Simulation summary

crystal	symmetry	case	theory	difference between the highest and lowest coefficients of linear thermal expansion along the lattice axes over 300–1600 K, from molecular dynamics with a universal machine-learning interatomic potential [ppm/K]
TaW7	Im-3m	temperature: 1600	PET-MAD	0.0
V3C2	Cmcm	temperature: 1600	PET-MAD	6.0
Zr4CuN2	Cmcm	temperature: 1600	PET-MAD	1.6
ZrCu2Al5	I4/mmm	temperature: 1600	PET-MAD	4.1
TaMoC	C2/m	temperature: 1600	PET-MAD	2.6
Nb5Cu4Si4	I4/m	temperature: 1600	PET-MAD	2.2
HfNb6Mo2	C2/m	temperature: 1600	PET-MAD	4.6